Calculated properties

| Crystal | Symmetry | System | Method | Remark | Result |
|---|---|---|---|---|---|
| lithium stannate | Cmc21 | (100) facet, 15.1-Å-thick slab | rigid-ion Morse (force field) | - | specific surface energy 0.7 J m-2 |
| Ru2IrCuAl2 | P4/mmm | In_Ru, 1/8 substitution | r2SCAN-L | doubtful: it includes the strain energy of another functional's geometry | ΔE_sub 0.1 eV |
| BiSb3Te3 | C2/m | Cl_Te (next to 3 Bi and 3 Sb), 1/18 substitution | r2SCAN+D3(BJ) | - | computed energy of the lowest unoccupied state relative to the highest occupied state 0.000 eV |
| Cr2ZnC | R-3m | (11-20) facet, 4.2-Å-thick slab | r2SCAN | - | electronic DOS in a window of about ±0.2 eV centered on the Fermi energy 0.409 states/eV per atom; spin polarization ratio near the Fermi energy 14.41 %; maximum local spin moment 3.381 μ_B |
| Hf2ZrTiSe8 | - | sheet | HSE06 | - | CBM depth below vacuum 5.0 eV |
| ordered V2Ge0.5Si0.5N | P-6m2 | - | HSE12s | - | computed band gap 0.0 eV |
| ordered Sn0.25Si0.75O2 | P-4m2 | - | r2SCAN | - | ΔE_f -2.6 eV atom⁻¹ |
| MoCoNi2Si5 | I-4m2 | - | AM05 | - | electronic DOS in a window of about ±0.4 eV centered on the Fermi energy 0.457 states/eV per atom |
| SrMnSb2 | P4/nmm | (101) facet, 8.1-Å-thick slab | PBEsol | not the ground state | electronic DOS in a window of about ±0.2 eV centered on the Fermi energy 0.520 states/eV per atom; spin polarization ratio near the Fermi energy 10.06 %; maximum local spin moment 2.467 μ_B |
| BaSr2Mn2Si4O14 | C2 | V_Si^{×} (site 2 of 2), relative to the pure elements, supercell of 46 atoms | HSE06 | doubtful | ΔE_f 12.6 eV |
| Ru2CoAl3 | P4/nmm | (100) facet, 6.2-Å-thick slab | HISS | doubtful | workfunction 4.9 eV |
| Mg3Pt7 | C2/m | - | TASK | - | electronic DOS in a window of about ±0.2 eV centered on the Fermi energy 0.573 states/eV per atom |
| Pt4NaNi11 | Ama2 | distant dopant pair | r2SCAN | - | closest separation of the Na atom pair 4.537 Å |
| Sr2BiF2 | - | (101) thin film, ≈8-Å-thick layer with the outermost F substituted by H, indices in the ordered crystal's lattice basis | PBEsol | doubtful | electronic DOS in a window of about ±0.2 eV centered on the Fermi energy 0.309 states/eV per atom |
| YScPd2 | Fm-3m | (110) facet, 7.1-Å-thick slab | HSE06 | - | workfunction 3.4 eV |
| CaCuBi | Pnma | (010) facet, 11.5-Å-thick slab | HSE06 | - | computed band gap 0.3 eV |
| RbNaZnS2 | C2/c | - | LAK | - | computed band gap 3.1 eV |
| L12 TiCo3 | - | - | WC | - | electronic DOS in a window of about ±0.4 eV centered on the Fermi energy 1.270 states/eV per atom; spin polarization ratio near the Fermi energy -44.40 %; maximum local spin moment 0.954 μ_B |
| Hf3N2 | R-3c | (10-11) facet, 9.1-Å-thick slab | PBEsol | - | workfunction 3.1 eV |
| L12 Pd3Sn | - | W_Sn, 1/8 substitution | r2SCAN-L | - | ΔE_sub 2.3 eV |
| Mo2RhPt | P4/mmm | Pt_Mo^{×}, 32-atom supercell | r2SCAN | - | mean outward relaxation of the nearest neighbours around the defect 0.022 Å; maximum displacement of a host atom from its unrelaxed position 0.043 Å |
| Ba2LaRuO6 | R-3 | Na_Ba, 1/6 substitution | r2SCAN | not the ground state | cell length a 6.060 Å; c-axis lattice parameter 14.56 Å; relative change in volume per atom -1.633 % |
| Ru4Rh5 | I4/mmm | (100) surface, 8.0 Å film | r2SCAN+rVV10 | - | electronic DOS in a window of about ±0.2 eV centered on the Fermi energy 1.211 states/eV per atom |
| RuCuAl4 | P4/mmm | (101) surface, 13.4 Å film | LDA | - | computed band gap 0.0 eV |
| Ba3Mn3Zn3Se8S | Cm | far pair | PBE0 | not the ground state; doubtful: it includes the strain energy of another functional's geometry | binding energy E_b of the defect pair (negative for attraction) -0.098 eV |
| BaSrScBiO6 | R3 | - | MACE-MPA-0 (machine-learned potential) | - | highest zone-center phonon frequency of the computed cell 672.8 cm-1 |
| RbGeF2Cl | P21/m | (010) surface, 9.0 Å film | vdW-DF-C09 | - | computed E_g (direct) 3.624 eV |
| Ba5AuAg4 | P4/mmm | (110) facet, 5.6-Å-thick slab | r2SCAN+rVV10 | doubtful | electronic DOS in a window of about ±0.2 eV centered on the Fermi energy 0.858 states/eV per atom |
| hexagonal YH3O3 | P63/m | (0001) facet, 7.0-Å-thick slab | SCAN | doubtful: it includes the strain energy of another functional's geometry | specific surface energy 0.7 J m-2 |
| KNaPdSe2 | Cmc21 | (110) facet, 7.1-Å-thick slab | HISS | - | ionization potential (IP) 4.3 eV |
| Al5InAs6 | P31m | - | HSE06 | - | polycrystalline P-wave velocity 5.574 km/s; S-wave velocity of the polycrystalline material 3.153 km/s; Debye temperature Θ_D from the average sound velocity 363.2 K |
| Fe4Pd4Ni | I4/mmm | - | HSE06 | doubtful: the cells may be in different spin or electronic states, so their differences needn't come from the stated change | net spin moment 1.6 Bohr magnetons per atom |